Calculated properties

We ran r2SCAN+U on Cs2K4Fe2O5 [No. 12] and found that its valence-band hole effective mass at an angle of 16° to c is 10 m₀, its hole effective mass at 16° from the a* axis is 19 m₀ and its b-axis hole effective mass is 31 m₀.
We ran r2SCAN meta-GGA on NaBS4O14 [No. 14] and found that its [101] hole mass is 19 m₀ and its b-axis hole effective mass is 40 m₀.
We ran r2SCAN+rVV10 on K3Ac2NpS6 [No. 12] and found that its hole eff. mass (3° from a) is 18 m₀ and its b-axis hole effective mass is 31 m₀.
We ran r2SCAN meta-GGA on Y3AgSnS7 [No. 173] and found that its effective hole mass parallel to the ab plane is 2.5 m₀ and its m*_h,∥c is 1.9 m₀.